Simulation summary

the gas-phase reaction [B(SH)3]2 → 2 B(SH)3 was studied in ωB97M(2)//PBE0-D3(BJ) (remark: not checked against measurements; the dimer is a loose pair), where its heat of dissociation at 298 K equals 12.0 kJ/mol.

A surface Cu atom (bonded to 9 Cu, and to O of the adsorbate; 0.1 Å above the adsorbate-free surface's top heavy atom) beside intact adsorbed acetylacetone (enol) on clean Cu(111) surface (coverage 1.14 × 10¹⁴ cm⁻²) was studied in PBEsol ΔSCF on r²SCAN+rVV10 geometries (remark: its lab check passed, but had no case like this), where its Fermi-referenced Cu 2p3/2 XPS binding energy calibrated to a single measured peak equals 932.45 eV and its Cu 2p3/2 CLS relative to the substrate component equals -0.36 eV.

A Ga atom (bonded to 4 O; 3.45 Å from the defect) at interstitial H (charge -1; as H on metal; nearest metals Ga at 1.6 Å, Zn at 1.8 Å, Zn at 2.8 Å, Ga at 2.9 Å and Ga at 2.9 Å) in Ga-Zn-O in the amorphous phase (Ga:Zn at. ratio 1:2) was studied in HSE06 on r²SCAN geometries (remark: such values missed their lab check; a learned potential made the glass; usually not the lowest form at this charge; the sign means little, as η is near 1), where its ⁷¹Ga quadrupole coupling constant (C_Q) equals 7.1 MHz.

Within B2GP-PLYP-D3(BJ)//ωB97X-D3(BJ), the gas-phase ion-pair formation e⁻ + AlH2(NMe2) → AlH2⁺ + NMe2⁻ + e⁻ (remark: not checked against measurements) is found to have a thermodynamic energy threshold E_thr at 0 K of 10.68 eV.